DFT results

transition state for the gas-phase ligand-exchange reaction BBr₃ + Al(CH₃)₃ → BBr₂CH₃ + Al(CH₃)₂Br, singlet path by ωB97X-D3(BJ) → forming Al–Br bond length 2.63 angstrom, Mayer's bond order for the nascent aluminum-bromine bond 0.33